Computed values

G0W0@r2SCAN gives Co4Al2O9 (P-3c1) a computed least direct gap by G0W0 with spin-orbit coupling of 2.41 eV and a computed excess of the least direct gap over the band gap by G0W0 with spin-orbit coupling of 0.01 eV.